Task: estimate the RPBE//r²SCAN+rVV10 result for the reaction O-H* + Sn(tBu)(NMe2)3 → O-Sn(tBu)(NMe2)2* + HNMe2 (first ligand exchange) on α-cristobalite SiO2(101) with 4.9 single silanols per nm² (1.63 nm² cell) (remark: r2SCAN+rVV10 missed its lab check on barriers; no saddle was found; the barrier from the intact adsorbed state is unknown).
Answer: overall barrier (largest rise from any state to a later one, desorption included) 0.05 eV

Q: What does r²SCAN-D4//PBE0-D3(BJ) give for the gas-phase reaction LaCl → La + Cl (remark: not checked against measurements; a ground state's spin is unsure; spin-orbit coupling is treated only roughly)?
A: The bond dissociation enthalpy at 298 K is 507.6 kJ/mol.

Q: What does r2SCAN give for substitutional La solute on the Mo site at a coherent (112) twin boundary in Mo (Im-3m) (remark: not checked against measurements)?
A: The segregation energy (on the site nearest the fault plane, negative if bound) is -0.278 eV and the segregation energy (on the lowest site near the fault, negative if bound) is -0.595 eV.

Task: estimate the HSE06 result for Ti(i) in baddeleyite-type HfO2 (remark: a lower state may be missing; this method missed its lab check on levels).
Answer: zero phonon line (hole capture at charge +2) 3.25 eV, relaxation energy (hole capture at charge +2) 0.94 eV, mean phonon energy (hole capture at charge +2) 64 meV, lower bound on the Huang Rhys factor (hole capture at charge +2) 14.7, classical barrier to nonradiative capture (hole capture at charge +2) 1.42 eV and emission peak if radiative (hole capture at charge +2) 2.31 eV

Task: estimate the HSE06 on r²SCAN geometries result for an O atom (neighbours Ga at 1.86 Å (which has 4 O), Zn at 1.96 Å (4 O), In at 2.15 Å (6 O); 2.49 Å from the defect) at an O vacancy (charge +2; the missing O was bonded to 1 Ga and 3 Zn; nearest metals Zn at 2.1 Å, Ga at 2.3 Å, Zn at 2.5 Å, Zn at 2.6 Å and Zn at 3.1 Å) in amorphous multicomponent oxide with In, Ga and Zn cations in a mole ratio of 1:3:6 (remark: such values missed their lab check; a learned potential made the glass; includes a lasting rearrangement of the glass; the sign means little, as η is near 1).
Answer: quadrupole coupling C_Q of ¹⁷O 4.64 MHz and field-gradient asymmetry η 0.94

Task: estimate the harmonic transition-state theory on RPBE//rev-vdW-DF2 result for CCCCC* dissociation into CCCC* and C* on the Si-terminated Mo3Si(110) surface (remark: the barrier may be far too high, as the path may not begin at the reactant's lowest pose).
Answer: log10 of the forward rate constant in s⁻¹ (200 °C) -1.2, log10 of the forward rate constant in s⁻¹ (300 °C) 1.3, log10 of the forward rate constant in s⁻¹ (400 °C) 3.0 and log10 of the backward rate constant in s⁻¹ (300 °C, per site at unit coverages) 9.2

Task: estimate the r²SCAN+rVV10//rev-vdW-DF2 result for *CH2CHCHC → *CHCHCHC + *H on the N/Ti-terminated TiN(100) facet (remark: the same calculation in rev-vdW-DF2 missed its lab check).
Answer: activation barrier from the adsorbed reactant 1.28 eV

Q: What does HSE06-D3(BJ)//r²SCAN+rVV10 give for the reaction Si-H* + MoOCl4 → Si-(MoOCl4·H)* on 4H-SiC(0001) with 1 ML of H (one atop each surface Si) (0.98 nm² cell) (remark: r2SCAN+rVV10 missed its lab check on barriers; on the hexagonally stacked one of this polytype's two terraces)?
A: The transition-state energy (relative to the separated reactants) is 0.87 eV.

Q: What does rev-vdW-DF2//r²SCAN+rVV10 give for C6H6 adsorbed on bare Ru(0001) (1.01 nm² cell) (remark: this method missed its lab check on desorption)?
A: The molecular adsorption energy (negative if bound) is -2.39 eV.

Q: What does transition-state theory on CCSD(T)//PBE0-D3(BJ) give for the gas-phase reaction ZrEt(NMe2)3 → ZrH(NMe2)3 + C2H4 (remark: not checked against measurements)?
A: The log10 of the high-pressure rate constant in s⁻¹ (200 °C) is -2.8, the log10 of the high-pressure rate constant in s⁻¹ (300 °C) is -0.1 and the log10 of the high-pressure rate constant in s⁻¹ (400 °C) is 1.9.

Task: estimate the PBEsol result for the band of the O-H stretch of OH bonded to Ge (3 modes per cell) at the reacting site before the step O-H* + Hf(NEtMe)4 → O-Hf(NEtMe)3* + HNEtMe on fully passivated Ge(100)-2×1 with one OH on each dimer atom along one side of the row and one H on each along the other (1.3 nm² cell).
Answer: mean length of the stretching bonds 0.976 Å

Q: What does r²SCAN+rVV10//rev-vdW-DF2 give for cyclo[CH2CHCHCHCHCH](ads) on W(110) (remark: the same calculation in rev-vdW-DF2 missed its lab check)?
A: The formation energy (against CH4(g) and H2(g)) is 4.34 eV.

Task: estimate the HSE06 on r²SCAN geometries result for an In atom (neighbours O at 1.99, 2.07, 2.13 and 2.27 Å; nearest metal Ga at 3.00 Å; 2.29 Å from the defect) at an O vacancy (charge +1; the missing O was bonded to 4 In; nearest metals In at 2.2 Å, In at 2.3 Å, In at 2.3 Å, Ga at 3.3 Å and Ga at 3.6 Å) in amorphous In-Ga-O with In:Ga = 1:2 (remark: not checked against measurements; a learned potential made the glass; it may ionize in a larger cell; this method's Ga and In couplings were 30 to 70% too small in two measured radicals; the isotropic part lacks core polarization; this form is never the stable one in HSE06).
Answer: isotropic ¹¹⁵In hyperfine coupling 1263 MHz, principal ¹¹⁵In hyperfine value (smallest in size) 1229 MHz, principal ¹¹⁵In hyperfine value (middle in size) 1234 MHz and principal ¹¹⁵In hyperfine value (largest in size) 1325 MHz

Task: estimate the r2SCAN result for a Ga atom (neighbours O at 1.87, 1.93 and 1.96 Å; nearest metal Ga at 3.16 Å; 1.71 Å from the defect) with the most spin in its sphere at an O vacancy (charge +1; the missing O was bonded to 3 Ga; nearest metals Ga at 1.7 Å, Ga at 2.5 Å, Ga at 2.6 Å, Ga at 3.6 Å and Ga at 3.6 Å) in Ga2O3 with an amorphous structure (remark: a learned potential made the glass; this form is never the stable one in HSE06).
Answer: net s spin on the atom (in its PAW sphere) 0.222 electrons, net p spin on the atom (in its PAW sphere) 0.126 electrons and net d spin on the atom (in its PAW sphere) 0.000 electrons

Task: estimate the r²SCAN + T-matrix and Boltzmann transport result for Na on Mg's site in MgO (Fm-3m) (charge -1, no free-carrier scattering, 1e20 defects/cm³) (remark: this method missed its lab check on dopants that give free carriers; the defect's scattering is probably a little low).
Answer: lattice thermal conductivity at 200 K 80.1 W/(m K), lattice thermal conductivity at 400 K 36.5 W/(m K) and lattice thermal conductivity at 600 K 23.0 W/(m K)

Task: estimate the RPBE on rescaled r²SCAN geometries result for the bound F–vacancy pair, with the vacancy on the Ni site, in Ni3Si (Pm-3m) (F next to 1 Si and 2 Ni, including the vacancy's formation, F taken from HF with release of H2, removed Ni referred to the pure element) (remark: not checked against measurements).
Answer: solution energy (without zero-point energy) 3.92 eV and solution energy (with zero-point energy from r2SCAN) 3.87 eV

Q: What does LAK on r²SCAN geometries give for an In atom (neighbours O at 2.02, 2.04, 2.24, 2.26 and 2.37 Å; nearest metal Ga at 2.91 Å; 2.26 Å from the defect) at an O vacancy (charge +1; the missing O was bonded to 2 In and 2 Zn; nearest metals Zn at 1.9 Å, In at 2.2 Å, In at 2.3 Å, Zn at 2.5 Å and Zn at 3.2 Å) in amorphous InGaZnO4 (cooled at 270 K/ps) (remark: a learned potential made the glass; this form is never the stable one in HSE06)?
A: The net s spin on the atom (in its PAW sphere) is 0.007 electrons, the net p spin on the atom (in its PAW sphere) is 0.008 electrons and the net d spin on the atom (in its PAW sphere) is 0.007 electrons.

Task: estimate the r²SCAN+rVV10 result for one triplet O2 molecule in a-SiCN:H (39 at.% H, Si36N22C28H54) (at one cell's lowest site, centred 2.89 Å from the nearest atom of the undisturbed glass, closest contact O to H 2.73 Å, at rest) (remark: the glass is a bond-switching model; the search can miss sites where the gas takes an electron or reacts).
Answer: harmonic wavenumber of the guest with the glass held still (highest mode) 1620 cm-1, harmonic wavenumber of the guest with the glass held still (2nd highest mode) 60 cm-1, harmonic wavenumber of the guest with the glass held still (3rd highest mode) 50 cm-1, harmonic wavenumber of the guest with the glass held still (4th highest mode) 40 cm-1 and harmonic wavenumber of the guest with the glass held still (5th highest mode) 40 cm-1

Task: estimate the rev-vdW-DF2//r²SCAN+rVV10 result for the reaction ZrI* + 3 F* → Zr vacancy + ZrF3I(g) at a top Zr atom (originally bonded to 6 F) on (-111) face of β-ZrF4 (1.80 nm² cell) (remark: not checked against measurements).
Answer: desorption energy of the etch product 1.95 eV

Q: What does HSE06 give for As on N's site in wurtzite AlN (P63mc) (charge +1, spin 1/2, about C3v symmetry, nucleus: N with 4 Al at 1.88 to 1.91 Å, 3.19 Å from the atom with the most spin, mean of 3 alike)?
A: The isotropic ¹⁴N hyperfine coupling a is 4.96 MHz, the axial ¹⁴N hyperfine coupling b (A∥ = a + 2b) is 2.29 MHz, the quadrupole coupling eQVzz/h of ¹⁴N is 0.28 MHz, the field-gradient asymmetry η is 0.21, the net spin on the atom (in its Voronoi cell) is 0.043 electrons and the net s spin on the atom (in its PAW sphere) is 0.002 electrons.

Task: estimate the r²SCAN+rVV10 result for mixed Cl/F-terminated Si(111), made from the one-Cl-per-top-Si-atom surface by replacing 5.2 Cl per nm² with F (1.15 nm² cell) (remark: this method missed its lab check on level shifts).
Answer: highest occupied level of the slab's upper half (relative to vacuum) -6.37 eV and lowest unoccupied level of the slab's upper half (relative to vacuum) -5.19 eV

Task: estimate the PBEsol on rescaled r²SCAN geometries result for a freestanding 0.46-nm-thick (111)-oriented thin film of AlMo3 (Pm-3n) (7 atomic layers, both faces Al-terminated).
Answer: density of states at the Fermi level 0.996 states/(eV atom)

Task: estimate the harmonic transition-state theory on r²SCAN+rVV10//rev-vdW-DF2 result for the dissociation of adsorbed ZnCl into adsorbed Zn and Cl on Rh(111) (remark: the same calculation in rev-vdW-DF2 missed its lab check on barriers; the slab's lower magnetic state isn't used).
Answer: log10 of the forward rate constant in s⁻¹ (200 °C) 10.0, log10 of the forward rate constant in s⁻¹ (300 °C) 10.3, log10 of the forward rate constant in s⁻¹ (400 °C) 10.5 and log10 of the backward rate constant in s⁻¹ (300 °C, per site at unit coverages) 9.2

Task: estimate the HSE06 result for C(B) in cubic AsB (remark: this method missed its lab check on levels).
Answer: zero phonon line (hole capture at charge 0) 1.55 eV, relaxation energy (hole capture at charge 0) 0.11 eV, mean phonon energy (hole capture at charge 0) 58 meV, lower bound on the Huang Rhys factor (hole capture at charge 0) 1.9, classical barrier to nonradiative capture (hole capture at charge 0) 4.87 eV and emission peak if radiative (hole capture at charge 0) 1.45 eV